{"compound": "bilayer of GaSe-type Ga2SSe (Se-Ga-Ga-S from the bottom) on GaSe midway between AbbA BaaB and AbbA CbbC stacking", "system": "sites lettered from the bottom, anions in capitals, strained to a common lattice", "method": "DFT (LDA)", "remark": "not checked against measurements", "energy difference from the AbbA BaaB stacking [meV per unit cell]": 14.68, "interlayer separation measured between the facing planes of atoms [Å]": 3.262, "dipole potential step (upper vacuum relative to lower vacuum) [mV]": -223.0}
{"compound": "bilayer of GaSe-type GaInSe2 (Se-Ga-In-Se from the bottom) with its upper layer shifted 7/12 of the cell's long diagonal from AbbA AccA stacking", "system": "sites lettered from the bottom, anions in capitals, AbbA BaaB is at 1/3", "method": "r2SCAN+rVV10", "remark": "not checked against measurements", "energy difference from the AbbA BaaB stacking [meV per unit cell]": 10.43, "interlayer separation measured between the facing planes of atoms [Å]": 3.276, "dipole potential step (upper vacuum relative to lower vacuum) [mV]": -494.1}
{"compound": "antiparallel AbbA CbbC stacking of bilayer GaSe-prototype GaTe", "system": "sites lettered from the bottom, anions in capitals", "method": "rev-vdW-DF2", "remark": "not checked against measurements; sensitive to the choice of valence shells", "energy difference from the AbbA BaaB stacking [meV per unit cell]": -5.81, "interlayer separation measured between the facing planes of atoms [Å]": 3.372}